{"compound": "ordered Ta1.5Nb0.5GeSe", "space_group": "C2, monoclinic", "method": "WC", "energy of mixing ΔE_mix (reference states: Nb2GeSe and Ta2GeSe, both in space group Imm2) [meV per atom]": 4.275}